Simulation summary

formula	symmetry	system	functional	remark	result
Zn3NbZr4	P4/mmm	-	DFT-HSE06	-	N(E) within ~0.4 eV of E_F 0.682 states/eV per atom; Voigt–Reuss–Hill shear modulus 34.64 GPa; Hill Young's modulus E_H 94.01 GPa; C11 132.6 GPa; C12 117.8 GPa; C13 90.11 GPa
SnCdSiO5	C2/c	point defect Si_Sn^{×}, 48-atom supercell	DFT-PBEsol	-	calculated largest energy gap near the Fermi level 2.057 eV; calculated occupied-unoccupied gap 2.057 eV
Pd7Ru	Fm-3m	point defect Ni_Ru, 1 of 4 replaced	DFT (LDA)	doubtful: it includes the strain energy of another functional's geometry	substitutional energy -0.63 eV
AlGa4As3Sb2	Cm	point defect V_As^{×} (next to 1 Al and 3 Ga), 30-atom supercell, referenced to the pure elements	DFT-HSE06	doubtful: it includes the strain energy of another functional's geometry	defect formation enthalpy ΔH_f 3.96 eV
In2Al5P3Sb4	Cm	neutral Al-on-P antisite (next to 1 Al and 3 In), 42-atom cell, from the pure elements	DFT-r2SCAN	-	defect formation enthalpy ΔH_f 2.84 eV
(010) TlSrO2Br surface	P21/m	film 8.7 angstroms in thickness	DFT-HSE06	-	nearest-neighbor distance averaged over all atoms 2.285 Å; slab thickness d between the centres of the outermost atoms 7.235 Å; minimum nearest-neighbour distance 1.970 Å
Cu3AsS4	P-43m	point defect Si_S, 1 of 16 replaced	DFT-PBEsol	-	substitutional energy 1.53 eV
AlCaSi	I41md	-	SevenNet-0 (machine-learned potential)	-	lowest optical-branch frequency at the BZ center (negative for an imaginary mode) 89.88 cm⁻¹
Ru2O5	C2/c	point defect S_O (site 2 of 3), 1 of 20 replaced	DFT-HSE06	-	N(E) within ~0.4 eV of E_F 0.385 states/eV per atom
NpH3	P-3m1	neutral Np vacancy, 48-atom cell	DFT-PBEsol	-	mean outward relaxation of the nearest neighbours around the defect -0.030 Å; largest host-atom relaxation distance 1.812 Å
Mo2CuYO8	P-1	-	evGW0@r²SCAN	doubtful: the cell's symmetry or starting geometry may have kept it from a lower structure	calculated band gap E_g 1.73 eV
Ni5TiSi	P4/mmm	point defect Co_Ni (12-fold site), 1 of 20 replaced	MS-B86bl	doubtful: it includes the strain energy of another functional's geometry	substitutional energy 0.08 eV
(100) Rh5Ge2Si surface	Pbam	film 5.4 angstroms in thickness	r²SCAN+D3(BJ)	-	vacuum work function 4.52 eV
Ba4Sr3Ca2	C2/m	(110) surface, 12.5 Å film	vdW-DF3-opt2	doubtful	N(E) within ~0.2 eV of E_F 1.418 states/eV per atom
(11-20) CaCsSbCl6 surface	P312	film 10.5 angstroms in thickness	BLYP	-	electron affinity χ 3.37 eV
Co3Zn	R-3m	(10-10) surface, 6.5 Å film	HSEsol	-	total magnetic moment per atom 1.45 μ_B/atom
PdRhCa2	Fm-3m	point defect V_Ca^{×}, 32-atom supercell, referenced to the pure elements	DFT-PBEsol	doubtful	defect formation enthalpy ΔH_f 3.36 eV
In2Ag2Se3Te	C2	point defect Br_Te, 1 of 4 replaced	r²SCAN+rVV10	-	substitutional energy 0.17 eV
GeSiS3	P21/c	nanosheet, number of layers: 2	r²SCAN+rVV10	-	electron affinity χ 3.55 eV
(001) CuPd3Fe surface	Cmcm	film 7.7 angstroms in thickness	DFT-HSE06	-	total magnetic moment per atom 0.85 μ_B/atom
(010) Zn2Cd3SeTe4 surface	Imm2	film 4.4 angstroms in thickness	HISS	-	electron affinity χ 3.32 eV
Ag4Al7	C2/m	(100) surface, 9.1 Å film	HSE12s	-	N(E) within ~0.2 eV of E_F 0.392 states/eV per atom
AlFeCr2	F-43m	-	DFT-PBEsol	doubtful	total magnetic moment per atom 0.26 μ_B/atom
SnZr8	I4/mmm	-	MACE-MPA-0 (machine-learned potential)	-	B_0 94 GPa